DFT results

- OH-terminated amorphous InGaZnO<sub>4</sub> (6.9 OH nm⁻²), Zn atom (bonded to 2 Cl, and to 2 O of the surface) of intact adsorbed ZnCl2, coverage 0.86 per nm²: r2SCAN on r2SCAN+rVV10 geometries (remark: one small patch, and a learned potential made the glass; the surface is metastable, as it has a lower form; a bond of the surface opens) Bader charge on Zn in the ground state 1.21 e, atoms-in-molecules (AIM) charge on Zn with the core vacancy present and its charge counted 1.78 e, number of electrons gained by the adsorbate on core-hole formation from Bader analysis, which overestimates the charge transfer 0.26
- hydroxylated w-ZnO(0001) with a bridging OH coverage of 5.6 nm⁻², surface Zn atom (bonded to 3 O, and to Cl of the adsorbate; 1.4 Å below the adsorbate-free surface's top heavy atom; one of 3 alike) beside reacted BCl3 (split into BCl (on O) and 2 × Cl (on Zn)), coverage 0.92 per nm²: r2SCAN on r2SCAN+rVV10 geometries (remark: the slab has an unscreened polarization field; other products may be lower) Bader charge on Zn in the ground state 1.25 e, atoms-in-molecules (AIM) charge on Zn with the core vacancy present and its charge counted 1.82 e, range of initial-state Zn 2p3/2 core-level shifts among like atoms (max − min) 0.15 eV